Computed values

According to r2SCAN meta-GGA, a crystalline CuOs/amorphous Al2O3 gate stack, with 7 O/nm² at the interface (remark: a learned potential made the glass; this method failed its lab check) has an effective work function of 5.972 eV.
According to HSE06+SOC, a GaAs1−xSbx (x = 0.75)/In0.125Al0.625Ga0.25Sb heterostructure on InAs(001) has an electron barrier from the first layer into the second of 0.689 eV, a hole barrier from the first layer into the second of 0.150 eV, a calculated first layer's gap of 0.377 eV and a calculated second layer's gap of 1.216 eV.
At the r²SCAN+rVV10 level, tetragonal TeO2(101) covered by 3C-Ag(111) (remark: this method failed a lab check: work of separation) shows a work of separation of 0.61 J/m².
At the r2SCAN meta-GGA level, a PbPt/amorphous HfSiO4 gate stack (remark: a learned potential made the glass) shows a work function of the parted electrode of 3.853 eV and a unrelaxed work of separation of 0.332 J/m².
At the r2SCAN meta-GGA level, a crystalline Pt3Au/amorphous HfSiO4 gate stack (remark: a learned potential made the glass; this method failed its lab check) shows an effective work function of 5.652 eV.
According to r²SCAN with HSE06 band edges, a RhGa/GaN(000-1) Schottky contact (remark: this method failed its lab check) has an electron barrier of 2.02 eV and a hole barrier of 1.14 eV.
According to r²SCAN+rVV10, I4/mmm In(110) on Pm-3m LaAlO3(100) has a shortest distance across of 2.20 Å and an interface dipole of 1.31 eV.
At the r²SCAN+rVV10 with HSE06 band edges level, AlF3(10−10) covered by Co(0001) shows an electron barrier of 2.99 eV.